| formula | symmetry | method | elastic constant (C11) [GPa] | elastic constant (C12) [GPa] | elastic constant (C13) [GPa] | elastic constant (C33) [GPa] | elastic constant (C44) [GPa] | elastic constant (C66) [GPa] |
|---|---|---|---|---|---|---|---|---|
| intermetallic Zr2NbIr | #123 | DFT (r2SCAN) | 183 | 159 | 142 | 210 | 43.9 | 71.4 |